Simulation summary

Task: estimate the B2GP-PLYP-D3(BJ)//ωB97X-D3(BJ) result for gaseous Ti(SiH3)(NMe2)3 (name: tris(dimethylamido)(silyl)titanium) (remark: not checked against measurements).
Answer: vertical ionization energy 7.71 eV, adiabatic ionization energy (the cation is rearranged) 6.12 eV, adiabatic electron affinity 0.49 eV and anion vertical detachment energy 1.08 eV

Q: What does ωB97M-V//ωB97X-D3(BJ) give for gaseous Ru(CO)(tBu-dad) (name: carbonyl(1,4-di-tert-butyl-1,4-diazabutadiene)ruthenium) (remark: not checked against measurements; a ground state's spin is unsure)?
A: The vertical ionization energy is 6.23 eV, the adiabatic ionization energy (the cation is rearranged) is 5.72 eV, the vertical electron affinity is 0.27 eV and the adiabatic electron affinity is 0.95 eV.

Q: What does CCSD(T)//ωB97X-D3(BJ) give for gaseous SnMe2(CF3) (name: dimethyl(trifluoromethyl)tin) (remark: not checked against measurements)?
A: The vertical ionization energy is 8.13 eV, the adiabatic ionization energy is 7.19 eV, the vertical electron affinity is 1.71 eV, the adiabatic electron affinity is 2.42 eV and the anion vertical detachment energy is 2.88 eV.

Q: What does CCSD(T)//ωB97X-D3(BJ) give for gaseous AlMe2(OCH2CF3) (name: dimethyl(2,2,2-trifluoroethoxo)aluminium) (remark: not checked against measurements)?
A: The vertical ionization energy is 10.22 eV, the adiabatic ionization energy (the cation is rearranged) is 8.94 eV, the adiabatic electron affinity is 0.26 eV and the anion vertical detachment energy is 1.18 eV.

Q: What does r²SCAN-D4//ωB97X-D3(BJ) give for gaseous CrO2Br2 (name: dibromodioxochromium) (remark: not checked against measurements; the double hybrid and the other functionals disagree; this method's vertical and adiabatic electronic energies are in an impossible order, so at least one is poor)?
A: The vertical ionization energy is 10.79 eV and the adiabatic ionization energy (the cation is rearranged) is 11.11 eV.

Task: estimate the r²SCAN-D4//ωB97X-D3(BJ) result for gaseous Cr(C6H6)(CO)2 (name: (benzene)dicarbonylchromium) (remark: not checked against measurements; a ground state's spin is unsure).
Answer: vertical ionization energy 6.90 eV, adiabatic ionization energy 6.56 eV, vertical electron affinity 0.89 eV and adiabatic electron affinity 1.29 eV

Task: estimate the PBE0-D3(BJ)//ωB97X-D3(BJ) result for gaseous SeCl(NHtBu) (name: (tert-butylamido)chloroselenium) (remark: not checked against measurements).
Answer: vertical ionization energy 8.51 eV, adiabatic electron affinity (the anion is in loosely held pieces) 1.80 eV and anion vertical detachment energy (the anion is in loosely held pieces) 3.78 eV

Task: estimate the CCSD(T)//ωB97X-D3(BJ) result for gaseous Sb(CF3)2 (name: bis(trifluoromethyl)antimony) (remark: not checked against measurements).
Answer: vertical ionization energy 9.40 eV, adiabatic ionization energy (the cation is rearranged) 8.57 eV, vertical electron affinity 2.32 eV, adiabatic electron affinity 2.49 eV and anion vertical detachment energy 2.62 eV